compound & symmetry & method & G-modulus [GPa] & Young's modulus of elasticity [GPa] \\
\hline
tetragonal PbBiTeI$_3$ & P-4m2 & r²SCAN+rVV10 & 7 & 18 \\
orthorhombic yttrium zirconium nitride YZr$_4$N$_6$ & Cmcm & DFT (r2SCAN) & 128 & 320 \\
hexagonal hafnium selenide Hf$_3$Se$_4$ & P6$_3$/mmc & r²SCAN+rVV10 & 34 & 86 \\
tetragonal Be$_{18}$Si$_5$C$_{14}$ & P-4m2 & DFT (r2SCAN) & 228 & 505 \\
tetragonal osmium zinc gallium germanide OsZnGaGe & P4$_2$nm & DFT (r2SCAN) & 71.9 & 184 \\
tetragonal thallium copper oxide TlCu$_3$O$_2$ & I4/mmm & r²SCAN+U & 14 & 37 \\
orthorhombic yttrium germanide YGe$_3$ & Cmcm & r²SCAN+rVV10 & 60 & 145 \\
trigonal CuSbTe$_2$ (copper antimony ditelluride) & P3m1 & DFT (r2SCAN) & 24 & 62 \\
monoclinic B$_7$O$_6$N$_3$ & Cm & r²SCAN+rVV10 & 65 & 157 \\
tetragonal lanthanum bismuth oxide La$_3$BiO$_4$ & P4/mmm & DFT (r2SCAN) & 22 & 57 \\
rhombohedral B$_6$Sb & R-3m & r²SCAN+rVV10 & 147 & 342 \\
2H delafossite copper gallium oxide & - & r²SCAN+U & 63 & 168 \\
Be2(BO3)(OH)·H2O & P1 & DFT (r2SCAN) & 50 & 124 \\
tetragonal intermetallic Sc$_2$Ir$_4$ZnAl & P4/mmm & DFT (r2SCAN) & 93 & 242 \\
cubic ordered Hf$_{0.75}$Ti$_{0.25}$N & Pm-3m & DFT-PBEsol & 176 & 437 \\
Sc3CdO & Pm-3m & DFT (r2SCAN) & 78 & 188 \\